Calculated properties

| compound | system | method | remark | result |
|---|---|---|---|---|
| amorphous InGaZnO₄ generated with a cooling rate of 3 K/ps | In atom (neighbours O at 2.10, 2.13, 2.18, 2.23 and 2.39 Å; nearest metal In at 3.17 Å; 2.09 Å from the defect) at an O vacancy holding one H (charge 0; as H on metal; the missing O was bonded to 2 In and 1 Zn; nearest metals In at 1.9 Å, In at 2.1 Å, Zn at 2.1 Å, Ga at 3.3 Å and Zn at 3.4 Å) | HSE06 on r2SCAN geometries | a learned potential made the glass; it may ionize in a larger cell; this form is never the stable one in HSE06 | net s spin on the atom (in its PAW sphere) 0.058 electrons; net p spin on the atom (in its PAW sphere) 0.025 electrons; net d spin on the atom (in its PAW sphere) 0.005 electrons |
| dissociation of adsorbed HCOOH into COOH* and H* on Ru(0001) bearing 1.3 2,4-dimethylpentadienyl per nm² | 1.59 nm² cell, dmpd: 2,4-dimethylpentadienyl | RPBE//rev-vdW-DF2 | not checked against measurements | reaction energy (each species adsorbed separately) -0.59 eV |